DFT results

According to PBE+D3(BJ), monoclinic SnSSe [Cm] (under biaxial strain of +1% in the (001) plane) has a volume of 24.4 Å³ per atom.
According to r²SCAN+rVV10, tetragonal PbZrSr2O6 [P4mm] (with the lattice vectors of Sr2ZrTiO6) has a calculated band gap of 1.88 eV.
According to EAM (force field), rhombohedral CuTi [R-3m] (remark: doubtful: it relaxed to a cell whose proportions differ from the given one's by over 8%) has an elastic constant C44 of 32.57 GPa, a Poisson's ratio (Hill average) of 0.355, a longitudinal speed of sound in a polycrystal of 4.579 km/s, a transverse speed of sound in a polycrystal of 2.171 km/s and an elastic Debye temperature of 294.7 K. In experiments on Cu0.5Ti0.5 (alloy, amorphous), the Debye temperature is 326 K (calorimetric, melt-spun ribbon, from low-temperature T^3 term, pulse calorimetry). In experiments on CuTi (amorphous), the Poisson's ratio is 0.36 (293 K).
At the r2SCAN meta-GGA level, cubic strontium disilicide (ε_biax = -4.5% in the (111) plane, all other strains zero) shows a lowest optical phonon at the zone centre (negative if imaginary) of 72.08 cm⁻¹.